Compound, Space group, Case, Functional, Remark, Electron effective mass [m_e], measured
monoclinic Ge₈Se₃Te₅, Cm, "under biaxial strain of +3% in the (001) plane, other dimensions fixed", PBEsol, doubtful: the gap is so narrow that the bands may be inverted, 0.26, -
rhombohedral B₆Sb, R3̄m, -, GLLB-SC, -, 0.22, -
SnHfO3, Pm-3m, at 3 GPa, LDA, -, 0.24, -
tetragonal BiHf₂KO₆, P4/mmm, -, r2SCAN, -, 0.47, -
cubic TiO₂ (titanium dioxide), Fd3̄m, -, MS2, -, 1.01, "TiO2 (anatase, I41/amd): electron mass = 1 m_e (approximate)"
Al3As2Sb, I-4m2, -, PBE+D3(BJ), -, 0.14, -
tetragonal F₄H₄NSc, I4/mcm, -, PBE+D3(BJ), -, 0.61, -
monoclinic Cl₃I₂Na₅, C2/m, -0.5% (001) biaxial strain, PBE, -, 0.35, -
rhombohedral As₂GeS₂Te₂, R3m, -, vdW-DF-cx, -, 0.14, -
monoclinic Cs₂F₄I₂Pd, C2/m, uniaxial strain ∥ [010]: -1%, PBE, doubtful, 0.21, -
CaHfO3, Pm-3m, on the lattice of CaTiO3, PBEsol, -, 0.43, -
rhombohedral LaO₆SbSc₂, R32, at 8 gigapascals, PBEsol, -, 0.41, -
monoclinic Mg₂S₃SeSn₂, Pm, -, rev-vdW-DF2, -, 0.30, -
demicheleite-(Cl) (bismuth sulfochloride), -, uniaxial strain ∥ [010]: -3%, PBE+D3(BJ), -, 0.69, -
cubic MgO₆Pb₂Te, -, -, PBEsol, -, 0.47, -
Ga2SeS, R3m, +3.38% shear strain between [1-100] and [0001], PBE+D3(BJ), -, 0.16, -